Computed values

formula	space group	case	functional	remark	result
MnCo2Al	P4/mmm	-	PET-OMat-S (machine-learned potential)	-	bulk modulus B 184 GPa
Ba2GdSbO6	Fm-3m	-	GAM	doubtful	hole effective mass (harmonic mean over directions) 1.467 mₑ
Ti2ReIr2CoAl2	P-4m2	-	r²SCAN	-	lowest optical-branch frequency at the BZ center (negative for an imaginary mode) 123.6 cm-1
Pb2MgSe3	Immm	-	SCAN+rVV10	-	average volume per atom 26.2 Å3/atom
Ag3NbS3Se	R3m	-	PET-OMat-S (machine-learned potential)	-	polycrystalline shear modulus in the Voigt-Reuss-Hill approximation 11.98 GPa; Hill-averaged Young's modulus 30.78 GPa; single-crystal elastic constant C11 39.09 GPa; single-crystal elastic constant C12 14.54 GPa; single-crystal elastic constant C13 18.24 GPa; single-crystal elastic constant C33 33.59 GPa
AuInTe2	I-42d	-	PBEsol	-	lowest optical-branch frequency at the BZ center (negative for an imaginary mode) 21.88 cm-1
Zr3W3C5	Cm	+1% equibiaxial strain in (001)	PBEsol	-	average volume per atom 12.4 Å3/atom
Pb2Zn3Se5	R3m	at 3 GPa	PBEsol	-	average volume per atom 26.0 Å3/atom